Ga6Al [P4/nbm, tetragonal] by r2SCAN -> Ga 4s partial density of states at the Fermi level per eV per Ga atom 0.089, Ga 4p partial density of states at the Fermi level per eV per Ga atom 0.31, Al 3p partial density of states at the Fermi level per eV per Al atom 0.27
La5Ru2 [C2/c] by r2SCAN -> La 5d partial density of states at the Fermi level per eV per La atom 0.91, La 4f partial density of states at the Fermi level per eV per La atom 0.080, Ru 4d partial density of states at the Fermi level per eV per Ru atom 0.36
CaLa2Ga [Cmcm, orthorhombic] by r2SCAN -> Ca 3d partial density of states at the Fermi level per eV per Ca atom 0.43, La 5d partial density of states at the Fermi level per eV per La atom 0.94, La 4f partial density of states at the Fermi level per eV per La atom 0.099, Ga 4s partial density of states at the Fermi level per eV per Ga atom 0.029, Ga 4p partial density of states at the Fermi level per eV per Ga atom 0.51
NiIr2O6 [P42/mnm, tetragonal] by r2SCAN+U -> Ni 3d partial density of states at the Fermi level per eV per Ni atom 0.18, Ir 5d partial density of states at the Fermi level per eV per Ir atom 0.55, O 2p partial density of states at the Fermi level per eV per O atom 0.21
ScTaPd6 [P4/mmm, tetragonal] by r2SCAN -> Sc 3d partial density of states at the Fermi level per eV per Sc atom 0.050, Ta 5d partial density of states at the Fermi level per eV per Ta atom 1.06, Pd 4d partial density of states at the Fermi level per eV per Pd atom 0.073
La3Pd2AgIn3 [P-62m, hexagonal] by r2SCAN -> La 5d partial density of states at the Fermi level per eV per La atom 0.75, La 4f partial density of states at the Fermi level per eV per La atom 0.093, Pd 4d partial density of states at the Fermi level per eV per Pd atom 0.13, Ag 4d partial density of states at the Fermi level per eV per Ag atom 0.049, In 5s partial density of states at the Fermi level per eV per In atom 0.030, In 5p partial density of states at the Fermi level per eV per In atom 0.62
inverse perovskite Nd3InN by r2SCAN -> Nd 5d partial density of states at the Fermi level per eV per Nd atom 0.56, In 5s partial density of states at the Fermi level per eV per In atom 0.00, In 5p partial density of states at the Fermi level per eV per In atom 0.013, N 2p partial density of states at the Fermi level per eV per N atom 0.044
Ba2CuTaS6 [P-3m1] by r2SCAN -> Ba 5d partial density of states at the Fermi level per eV per Ba atom 0.066, Cu 3d partial density of states at the Fermi level per eV per Cu atom 0.53, Ta 5d partial density of states at the Fermi level per eV per Ta atom 0.16, S 3p partial density of states at the Fermi level per eV per S atom 0.33